First-principles data

Q: What does r²SCAN give for Sc2YN3 (P21/m, #11)?
A: The bulk modulus is 192 GPa.

Task: estimate the GGA-PBEsol result for NbRe4 (I4/mmm, #139).
Answer: bulk modulus 338 GPa

Q: What does r²SCAN give for barium triselenide (BaSe3) (Cmcm, #63)?
A: The bulk modulus is 20 GPa.

Q: What does GGA-PBEsol give for Cs6OTe2 (P-3m1)?
A: The bulk modulus is 14 GPa.

Task: estimate the HSE06 result for ordered ScSi0.5Ge0.5 (Amm2, #38).
Answer: bulk modulus 104 GPa

Task: estimate the MACE-MPA-0 (machine-learned potential) result for Ag2Ga3 (P-3m1, #164).
Answer: bulk modulus 58 GPa

Q: What does MACE-MPA-0 (machine-learned potential) give for Mg2LaTaO6 (C2/m)?
A: The bulk modulus is 126 GPa.

Q: What does GGA-PBEsol give for ordered Cd0.4Hg0.6S0.2Te0.8 (R3m, #160)?
A: The bulk modulus is 44 GPa.

Task: estimate the HSE06 result for Fe4TiSi3 (P4/mmm, #123).
Answer: bulk modulus 278 GPa

Task: estimate the PET-OMAD-S (machine-learned potential) result for LiZnSeCl (R3m, #160).
Answer: bulk modulus 37 GPa

Task: estimate the HSE06+D3(BJ) result for ordered WSe0.5STe0.5 (P1, #1).
Answer: bulk modulus 72 GPa

Q: What does GGA-PBEsol give for MgPtPdSn (Pmmm, #47)?
A: The bulk modulus is 139 GPa.

Q: What does r²SCAN give for Sr2BiI (R-3m, #166)?
A: The bulk modulus is 23 GPa.

Q: What does rVV10 give for Zr3TaSi4Te4 (I4mm)?
A: The bulk modulus is 53 GPa.

Task: estimate the SevenNet-0 (machine-learned potential) result for Sc2IrNi3 (R-3m, #166).
Answer: bulk modulus 140 GPa

Q: What does PET-MAD-S 1.6 (machine-learned potential) give for ordered Mg0.5Cd0.5SiAs2 (I-4, #82)?
A: The bulk modulus is 62 GPa.

Q: What does EAM (force field) give for AuCuAl (Ama2)?
A: The bulk modulus is 110 GPa.

Q: What does SevenNet-0 (machine-learned potential) give for ordered Al0.5In1.5O3 (R3, #146)?
A: The bulk modulus is 160 GPa.

Task: estimate the GGA-PBEsol result for TiPtAl2 (Fm-3m, #225).
Answer: bulk modulus 153 GPa

Q: What does r²SCAN give for Ba2Cu2In (Immm)?
A: The bulk modulus is 34 GPa.

Q: What does GGA-PBEsol give for CaZnO2 (P3121, #152)?
A: The bulk modulus is 111 GPa.

Task: estimate the PET-MAD-S 1.6 (machine-learned potential) result for ordered Al0.5Ga1.5PBi (C2, #5).
Answer: bulk modulus 58 GPa

Q: What does GGA-PBEsol give for ordered Ba0.5Sr0.5GaSi (P4mm, #99)?
A: The bulk modulus is 34 GPa.

Task: estimate the BEEF-vdW result for LiZrRhSn (F-43m, #216).
Answer: bulk modulus 122 GPa